| compound | space group | case | theory | Seebeck coefficient without doping at 600 K [μV/K] |
|---|---|---|---|---|
| Sb2Te2S | R-3m, no. 166 | temperature: 600, bands: hse06 | Boltzmann transport at a constant relaxation time (r²SCAN's bands fitted to HSE06's, with spin-orbit coupling) | 33 |